| formula | symmetry | case | theory | calculated electronic band gap of the fully Li-deintercalated structure [eV] |
|---|---|---|---|---|
| orthorhombic LiCrSiO4 | #63 | element: Li | r2SCAN+U | 0.21 |
| LiMn2AsO6 | P1 | element: Li | r2SCAN+U | 0.66 |
| tetragonal LiNi4O4F | #139 | element: Li | r2SCAN+U | 0.00 |
| triclinic Li3Co2(PO4)(P2O7) | #1 | element: Li | r2SCAN+U | 0.10 |
| tetragonal LiMnO2 | I41/amd | - | r2SCAN+U | 2.26 |
| orthorhombic Li2Mn2(SO4)3 | #42 | element: Li | r2SCAN | 1.07 |
| LiCdVF6 | P-31c | - | r2SCAN+U | 1.37 |
| LiNi4O5 | I4/m | element: Li | r2SCAN+U | 0.00 |
| monoclinic Li4Co3O2(PO4)2 | #5 | element: Li | r2SCAN+U | 0.54 |
| LiCoMnO4 | Imma | element: Li | r2SCAN+U | 1.61 |